DFT results

| Crystal | Space group | System | Method | Remark | Result |
|---|---|---|---|---|---|
| the reaction Al(CH3)2Cl* + RuCl4* → Al(CH3)2Cl2* + RuCl3* on Al/Ru-terminated RuAl(110) | - | - | optB88-vdW//rev-vdW-DF2 | this method puts whole depositions too far uphill; a bond is so stretched that an adsorbate may be little more than its pieces | reaction energy (each species adsorbed separately) 0.72 eV |
| GaP | - | silicon-vacancy pair (Si_Ga–V_Ga), charge +1, spin 3/2, about Cs symmetry, nucleus: Si with 4 P at 2.26 to 2.29 Å, part of the defect, 5.97 Å from the atom with the most spin | PBEsol on HSE06 geometries | the ground state is unsure; not a gapped ground state in this method | net spin on the atom (in its Voronoi cell) 0.018 electrons |
| ZnO | - | silver-gallium pair (Ag_Zn–Ga_Zn), charge +1, spin 1/2, about C1 symmetry, nucleus: O with 4 Zn at 1.97 to 2.02 Å, 3.04 Å from the atom with the most spin | r2SCAN on HSE06 geometries | in a test radical the isotropic part was over 25% off the all-electron value | isotropic ¹⁷O hyperfine coupling a -10.4 MHz; axial ¹⁷O hyperfine coupling b (A∥ = a + 2b) -2.41 MHz |
| low-k OSG Si-O scission by HF2⁻(aq) with NH4⁺(aq) (cluster model Si(CH3)2(OH)-OSiH3) | - | 3 additional explicit water molecules, 1 M preassociated etchant, associative pathway | PBE0-D3(BJ)/SMD//B3LYP-D4 | this method missed its lab check; in ωB97M-V/SMD it lies below a neighboring minimum, so is no barrier from that side | Gibbs energy of the second transition state relative to the separated reactants (Si-O breaks and H transfer, 25 °C) 70.0 kJ/mol |
| ZnTe | F-43m | Cl on Te's site next to interstitial H, charge 0, C2v symmetry, local vibrational mode: the 2nd highest of 4, a bend or wag of H across its bonds to Zn and Zn | PBEsol at r2SCAN's lattice | - | harmonic wavenumber (64-site cell, one k-point) 678 cm-1 |
| α-cristobalite SiO2(101) with 4.9 single silanols per nm² | - | band of the Hf-O stretch of OH bonded to Hf (the 3rd highest in wavenumber of 3 such; 2 modes per cell) at the reacting site after the step O-HfCl(OH)2* + H2O → O-Hf(OH)3* + HCl (earlier: HfCl4 binds at O-H and loses Cl as HCl, then H2O replaces the grafted group's Cl with OH, releasing HCl (twice)), 1.6 nm² cell | GGA-PBEsol | not checked against measurements; the product may have lower forms; less sure, as it couples to atoms that were held | infrared intensity (per cell, field normal to the surface) 14 km/mol |
| SiH2(NEt2)2 adsorbed on bare Ti(0001) | - | coverage 0.64 per nm², reacted: split into SiC8H20N2 (on Ti) and 2 × H (on Ti), 1 Si-H and 1 C-H bonds opened | r2SCAN+rVV10 | the slab's magnetism is unchecked; the slab's magnetism is probably much exaggerated | nonlocal dispersion term of the adsorption energy -0.85 eV |
| the reaction MoBr4* → MoBr3* + Br* on Mo(110) precovered with 14.3 Al per nm² | - | 1.12 nm² cell | optB88-vdW//rev-vdW-DF2 | the same calculation in rev-vdW-DF2 missed its lab check on clean surfaces' barriers; it may split as it lands | activation barrier from the adsorbed reactant 0.14 eV |
| tetragonal GeO2 | - | vacancy-assisted diffusion of substitutional tantalum on germanium sites, path: the lowest for long-range travel along one line, charge -3 | r²SCAN | not checked against measurements | migration barrier 4.21 eV; migration volume (positive if pressure raises the barrier) 7.9 Å³; slope of the migration barrier with tensile biaxial strain in the (001) plane -180 meV/%; slope of the migration barrier with tensile strain under uniaxial stress along [100] (minimum over orientations) -61 meV/%; slope of the migration barrier with tensile strain under uniaxial stress along [100] (maximum over orientations) -34 meV/% |
| W(NtBu)2(NMe2)2 adsorbed on bare Cu2O(111) | - | adsorbed without dissociation, 0.81/nm² | r2SCAN+rVV10 | - | deformation energy of the surface 1.19 eV; deformation energy of the adsorbate 2.45 eV; interaction energy of the deformed adsorbate and surface -7.11 eV; nonlocal dispersion term of the adsorption energy -1.24 eV |
| initially bare amorphous HfO2, with O replaced by 2 F at 7.5 per nm² | - | recoil ejection of HfF from the surface, HfF launched outward along the surface normal with 8.571 eV, all its atoms at one velocity, 6 Hf-F surface bonds, Hf 1.82 Å below the highest atom, 1.19 nm² cell at 0 K, single run, the outgoing fragment being the kicked atoms with any ligands still hanging on, minus any that broke away | r2SCAN molecular dynamics | may be off, as the trajectory didn't conserve energy well; a learned potential made the glass | kinetic energy of the departing fragment along the normal (at 344.33 fs) 0.36 eV; kinetic energy of the departing fragment along the normal (at 425.33 fs) 0.36 eV |
| CuAl2 | I4/mcm, no. 140 | random distribution of Sb on the Al sublattice, 11.9 defects per 100 lattice sites, i.e. 18% of the Al sublattice | r2SCAN on PBEsol geometries | not fully relaxed | rough share of the projected density of states at the Fermi level (on Cu) 49 %; rough share of the projected density of states at the Fermi level (on Al) 34 %; rough share of the projected density of states at the Fermi level (on Sb) 17 % |
| amorphous InGaZnO_x (In/Ga/Zn molar ratio 1/1/2) | - | O atom (bonded to 2 Ga and 1 Zn; 3.07 Å from the defect) (the higher in coupling of 2 such) at an O vacancy holding one H (charge +1; as H on metal; the missing O was bonded to 2 Ga and 1 Zn; nearest metals Ga at 1.7 Å, Zn at 2.1 Å, Ga at 2.4 Å, Zn at 3.5 Å and Zn at 3.6 Å) | r²SCAN | such values missed their lab check; a learned potential made the glass | quadrupole coupling C_Q of ¹⁷O 5.09 MHz; field-gradient asymmetry η 0.62 |
| α-SnO | - | indium-indium pair (In_Sn–In_Sn), charge 0, atom: O with 3 Sn at 2.18 to 2.20 Å and 1 In at 2.30 Å, 2.3 Å from the defect | HSE06 ΔSCF on r2SCAN geometries | such values missed their lab check; less sure, as charge may have moved towards the hole | core-level O 1s binding-energy shift (relative to the perfect crystal) -0.08 eV |
| amorphous In-Ga-Zn oxide (In:Ga:Zn = 2:1:3) | - | Zn atom (bonded to 4 O; 2.76 Å from the defect) at an O vacancy holding one H (charge -1; as H on metal; the missing O was bonded to 2 In and 2 Zn; nearest metals In at 2.2 Å, In at 2.3 Å, Zn at 2.4 Å, Ga at 2.9 Å and Zn at 3.0 Å) | HSE06 on r2SCAN geometries | such values missed their lab check; a learned potential made the glass; it may ionize in a larger cell; metals trap two of the electrons, and in HSE06 such forms are almost never as stable as charge +1 | quadrupole coupling C_Q of ⁶⁷Zn 16.8 MHz |
| TiN | Fm-3m, no. 225 | [11-2]-oriented open step on the titanium-terminated (111) face, step one layer high on the unreconstructed (153) vicinal surface (terrace width 4.5 Å), edge termination ranked second in PBEsol energy at midway μ, least-coordinated atom Ti, 2-fold, same composition as bulk and terraces | r2SCAN+rVV10 on rescaled PBEsol geometries | this method missed its lab check; run without spin, though a magnetic state lies lower; the unreconstructed terrace may be unstable against steps | step formation energy per period 681 meV; step formation energy per length 131.4 meV/Å |
| BAs (F-43m) with 3.12% of the B atoms replaced by Be (1.1×10²¹ cm⁻³) | - | neutral dopants in a periodic supercell, undoped r2SCAN lattice parameters, without SOC | TASK on r2SCAN geometries | not checked against measurements | number of free holes per dopant 1 |
| Ir(111) (clean surface) | - | Cl atom (bonded to W; Cl-W 2.35 Å) of intact adsorbed WCl6, areal coverage of 0.98 per square nanometer | r2SCAN ΔSCF on r2SCAN+rVV10 geometries | not checked against measurements; at best metastable, as a reacted form is lower | initial-state part of the Cl 2p3/2 shift (relative to Cl bonded to W in gaseous WCl6, after adding the adsorbate-free surface's work function) -0.84 eV |
| Co-doped Σ3 (112)[1-10] symmetric tilt grain boundary of fcc Rh | - | substitutional at Rh site, 5.65 solute atoms/nm² | LDA | - | magnetic moment of the Co solute 1.38 μB |
| hexagonal La2O3 | - | iron substituting for lanthanum, charge 0, spin 5/2, about C3v symmetry, nucleus: La with 7 O at 2.37 to 2.77 Å, 3.93 Å from the atom with the most spin, mean of 6 alike | PBEsol on HSE06 geometries | - | net spin on the atom (in its Voronoi cell) 0.009 electrons |
| perovskite BaZrO3 with 1 Zn substituting for Zr and 1 O vacancy per 8 formula units | - | lowest-energy config. found, stress = 0, SG Cm, pseudocubic a ≤ b ≤ c | PBEsol on r2SCAN+rVV10 geometries | not checked against measurements; its symmetry isn't settled | mean Born effective charge of Ba along a 2.69 e; mean Born effective charge of Ba along b 2.69 e; mean Born effective charge of Ba along c 2.84 e; mean Born effective charge of Zr along a 5.89 e; mean Born effective charge of Zr along b 5.89 e; mean Born effective charge of Zr along c 5.63 e |
| the reaction HfCp2(NH)* → HfCp2* + NH* on Hf/N-terminated HfN(100) | - | - | harmonic transition-state theory on RPBE//rev-vdW-DF2 | an adsorbate's ring lies on the surface, and has nearly left its metal; the barrier may be far too high, as the path may not begin at the reactant's lowest pose | log10 of the forward rate constant in s⁻¹ (200 °C) -8.9; log10 of the forward rate constant in s⁻¹ (300 °C) -5.1; log10 of the forward rate constant in s⁻¹ (400 °C) -2.5 |
| anatase TiO2 | I41/amd, no. 141 | manganese substituting for titanium, charge -1, spin 2, about D2d symmetry, nucleus: Mn with 6 O at 1.90 to 2.02 Å, part of the defect and with the most spin | HSE06 | transition-metal guests' couplings missed their lab check; the orbital term is left out, and may be large | isotropic ⁵⁵Mn hyperfine coupling a -153 MHz; axial ⁵⁵Mn hyperfine coupling b (A∥ = a + 2b) -33.5 MHz |
| vapor-phase ligand-exchange reaction of Hf(N(CH3)2)4 with SiH2Cl2 to Hf(N(CH3)2)3Cl + SiH2ClN(CH3)2 | - | - | ωB97X-D3(BJ) | - | transition-state entropy at 298 K and 1 bar (relative to the separated reactants, singlet path, step 2 of 2) -219.9 J/(mol K); zero-point contribution to the transition-state enthalpy (relative to the separated reactants, singlet path, step 2 of 2) 13.1 kJ/mol |